A Si dangling bond (backed by three Si, a centre of the Pb family) near the interface of SiO2 on Si(110) (0.9 Å into the Si from interface 2) was studied in HISS (remark: one site in one model; one charge is only metastable; the same calculation in HSE06 failed its lab check), where its Fermi energy relative to the Si VBM at which charge states 0 and -1 are equally stable equals 1.46 eV.